* w-CoO(0001) with a bridging OH density of 5.7 × 10¹⁴ cm⁻² (Co native oxide model), reaction Ru(tmm)(CO)3 → Ru(tmm)(CO)2* + CO (Ru(tmm)(CO)3 = tricarbonyl(trimethylenemethane)ruthenium) at a full inhibitor layer of butylphosphonic acid (bound by BuPO3H2 → PC4H10O3* + H*; 2.8 per nm²), cell footprint 1.40 nm², gas pressure set to 10 Pa: transition-state theory on HSE06-D3(BJ)//r²SCAN+rVV10 (remark: not checked against measurements; with estimated vibrations) log10 of the rate constant of the reaction from the adsorbed state in s⁻¹ (250 °C) -9.9
* bare TiN(100), reaction [C4H9S]* + MoO2Cl2 → Cl* + [C4H9S]MoO2Cl at a full inhibitor layer of butanethiol (bound by BuSH → C4H9S* + ½ H2; 5.6 per nm²), 1.78 nm² cell: rev-vdW-DF2//r²SCAN+rVV10 (remark: not checked against measurements; other bonds change too; the reference layer relaxed to a lower form) reaction energy (from the separated reactants to the separated products) 1.39 eV
* OH-terminated amorphous SiO2 (4.1 OH nm⁻²), reaction O-[C3H9Si]* + Al(iBu)3 → O-Al(iBu)2* + [C3H9Si]iBu (Al(iBu)3 = triisobutylaluminium) at a full inhibitor layer of (dimethylamino)trimethylsilane (bound by SiMe3(NMe2) + H* → SiC3H9* + C2H7N; 2.8 per nm²), less one molecule per cell,, 1.45 nm² surface unit cell: r²SCAN+rVV10 (remark: one patch of a glass that a learned potential made; the slab has a lower form) reacting Si-C distance at the transition state 3.36 Å, reacting Al-O distance at the transition state 1.89 Å, reacting Si-O distance at the transition state 2.67 Å, reacting Al-C distance at the transition state 2.02 Å
* native oxide of molybdenum, modeled as amorphous MoO3 with 4.1 OH per nm², reaction Ru(EtCp)2 → C14H17Ru* + H* (by C-H scission, and then H2O leaves to the gas; Ru(EtCp)2 = bis(ethylcyclopentadienyl)ruthenium) at a full inhibitor layer of 3-hexyne (bound by hexyne + H* → C6H11*; 2.7 per nm²), less one molecule per cell,, 1.46 nm² surface unit cell: rev-vdW-DF2//r²SCAN+rVV10 (remark: not checked against measurements; from a constrained structure, not a true saddle; its electronic state is in doubt; one patch of a glass that a learned potential made) transition-state energy (relative to the separated reactants) 0.58 eV, activation barrier (from the adsorbed state) 1.31 eV, shift of the transition-state energy by the inhibitor (inhibited less uninhibited surface, each at its best site) 0.32 eV
* amorphous HfO2 with 6.7 OH per nm², reaction HfCl4 → HfCl4* (between the inhibitors) at a full inhibitor layer of pinacolborane (bound by HBpin + H* → BC6H12O2* + H2; 3.3 per nm²), less one molecule per cell,, 1.19 nm² cell: r²SCAN+rVV10 (remark: not checked against measurements; one patch of a glass that a learned potential made) reaction energy (from the separated reactants to the adsorbed products) -1.90 eV
* bare W(110) slab, bis(acetylacetonato)dioxomolybdenum adsorbed on a full inhibitor layer of aniline (bound by aniline → C6H6N* + ½ H2; 2.7 per nm²), 1.48 nm² surface unit cell: transition-state theory on r²SCAN+rVV10 (remark: not checked against measurements; with estimated vibrations) Arrhenius activation energy of molecular desorption (250 °C) 3.26 eV, log10 of the prefactor of molecular desorption in s⁻¹ (250 °C) 22.9, log10 of the rate constant of molecular desorption in s⁻¹ (150 °C) -16.0, log10 of the rate constant of molecular desorption in s⁻¹ (250 °C) -8.5, log10 of the rate constant of molecular desorption in s⁻¹ (350 °C) -3.5
* bare Cu(111), reaction HfCl4 → HfCl3* + Cl* at a full inhibitor layer of benzoic acid (bound by PhCOOH → C7H5O2* + ½ H2; 5.4 per nm²), less one molecule per cell,, 1.48 nm² cell, gas at 10 Pa: transition-state theory on r²SCAN+rVV10 (remark: not checked against measurements; from a constrained structure, not a true saddle; the inhibitors move aside, over an unknown barrier; the product can fall back, so it assumes a further step that takes 1 s; the top may be a constrained point on the way into the layer; with estimated vibrations) log10 of the net rate per site in s⁻¹, ignoring competing reactions (150 °C) -8.2, log10 of the net rate per site in s⁻¹, ignoring competing reactions (250 °C) -7.5, log10 of the net rate per site in s⁻¹, ignoring competing reactions (350 °C) -8.2
* bare Rh(111) slab, full inhibitor layer of aniline (bound by aniline → C6H6N* + ½ H2), 0.99 nm² surface unit cell, packing density 3.0 molecules/nm²: r²SCAN+rVV10 (remark: this method missed its lab check on layers' densities and losses) mean reaction energy per molecule -1.52 eV
* pristine NiSi(010) in the Pnma setting, where b is the smallest lattice parameter, reaction MoO2Cl2 → MoO2Cl* + Cl*, cell footprint 1.13 nm², gas pressure set to 10 Pa: transition-state theory on r²SCAN+rVV10 (remark: this method missed its lab check on sticking probabilities; a higher saddle may lie on the way; its electronic state is in doubt; the path was followed in a higher electronic state; the saddle may be that of another motion; the slab has a lower form) log10 of the reverse rate constant in s⁻¹ (250 °C) -0.7
* hydroxylated (0001) face of hexagonal wurtzite ZnO with OH in bridging positions at 5.6 groups per nm², reaction Ru(dmbd)(CO)3 → RuC9H10O3* (in which the surface's O-H bond parts; Ru(dmbd)(CO)3 = tricarbonyl(2,3-dimethylbutadiene)ruthenium), 1.08 nm² surface unit cell: rev-vdW-DF2//r²SCAN+rVV10 (remark: not checked against measurements; the polar slab has an unscreened field) reaction energy (from the separated reactants to the adsorbed products, with the surface annealed) -0.99 eV
* hydroxylated monoclinic ZrO2(-111), with 4.5 bridging OH per nm², carrying the product of O-H* + Ru(cymene)(chd) → O-Ru(cymene)(chd·H)*, reaction Ru(cymene)(chd·H)* + H2 → RuH(cymene)* + chd·H2, 1.33 nm² cell, gas at 10 Pa: transition-state theory on r²SCAN+rVV10 (remark: not checked against measurements; a lower path may exist) log10 of the net rate per site in s⁻¹, ignoring competing reactions (150 °C) -9.6, log10 of the net rate per site in s⁻¹, ignoring competing reactions (250 °C) -6.2, log10 of the net rate per site in s⁻¹, ignoring competing reactions (350 °C) -4.0, log10 of the net rate per site in s⁻¹, ignoring competing reactions (450 °C) -2.5
* Si(100)-(2×1), with one H on each dimer atom, carrying the product of Ru(dmbd)(CO)3 → Ru(dmbd)(CO)2* + CO, reaction Ru(dmbd)(CO)2* + H2 → RuH(CO)2(dmbd·H)* (and then RuC8H12O2 leaves to the gas), 1.18 nm² surface unit cell: r²SCAN+rVV10 (remark: not checked against measurements; an approximate top, which may be no true saddle) activation barrier (from the adsorbed state) 1.36 eV, transition-state energy (relative to the separated reactants) 1.29 eV